Computed values

formula & system & functional & remark & theoretical mean energy of the majority-spin V d level in the gap relative to the VBM [eV] & theoretical lower band edge of the majority-channel V d gap level with respect to the VBM [eV] & theoretical E$_{top}$(V d, majority spin, in gap) − E$_{VBM}$ [eV] & majority-spin in-gap V d level occupation [%] & V character of the majority spin in-gap V d level [%] \\
\hline
V-doped Si$_{3}$Ge (P-4m2, 2.08% of Si sites substituted, 7.5×10²⁰ cm⁻³) & ordered-alloy crystal, periodically repeated neutral dopant, C2v site next to 2 Si and 2 Ge, fixed undoped r2SCAN cell, no spin–orbit coupling & LAK on r2SCAN geometries & not checked against measurements; another form is close in energy, and other methods may prefer it & 0.54 & 0.44 & 0.60 & 0.0 & 86 \\